monoclinic In2GaAlN4 in Pm, neutral Ga monovacancy, relative to the pure elements, supercell of 32 atoms by SevenNet-l3i5 (machine-learned potential) -> energy of formation 6.71 eV